formula & case & theory & remark & change in ionisation energy from the bare film (from the bulk band edge, mean of both faces) [eV] \\
\hline
slab model of the tetragonal Hf$_{0.5}$Zr$_{0.5}$O$_{2}$ (001) surface (P42/nmc, free-standing, 6 cation layers) & indexed using lattice parameters 3.6, 3.6 and 5.2 Å, alternating planes of hafnium and zirconium, uptake of 2 HF per 26 Å² cell on each face & r2SCAN+rVV10 & not checked against measurements; the bare film is only metastable; it may have no barrier to the lower form; sensitive to the arrangement of H; only metastable & -0.19 \\